Calculated properties

We ran r²SCAN on Sr2Rh2Al [C2/c, No. 15] and found that its principal component of the electric field gradient at the strontium site is 7.86 ×10²¹ V/m², its EFG asymmetry parameter η at the Sr site is 0.97, its unsigned quadrupole coupling constant (QCC) of Sr is 58.0 MHz, its highest pure quadrupole resonance frequency of strontium is 8.89 MHz, its principal component of the electric field gradient at the rhodium site is -10.8 ×10²¹ V/m² and its EFG asymmetry parameter η at the Rh site is 0.10.
When Pd2VO6 [P42/mnm, No. 136] is calculated with r²SCAN shifted to the HSE06 gap, the ordinary index no at 589 nm (E ⊥ c) is 3.68 and the refractive index at 589 nm for light polarized along c is 4.11.